Simulation summary

aqueous-phase [Ru(NH3)3(H2O)3]3+, octahedrally coordinated, doublet spin state | B3LYP-D4/C-PCM with 12 explicit outer waters | average Ru–N distance for coordinated ammonia: 2.086 Å | mean ruthenium–oxygen distance for inner-sphere water ligands: 2.086 Å | number of hydrogen bonds donated to outer-sphere water molecules: 12 | number of HOH···solute hydrogen bonds from the outer waters: 0.00
[Ru(NH3)4(H2O)2]2+ (solvent: water), six-coordinate octahedral, total spin 0 | B3LYP-D4/C-PCM with 12 explicit outer waters | average Ru–N distance for coordinated ammonia: 2.129 Å | mean ruthenium–oxygen distance for inner-sphere water ligands: 2.208 Å | number of hydrogen bonds donated to outer-sphere water molecules: 7 | number of HOH···solute hydrogen bonds from the outer waters: 2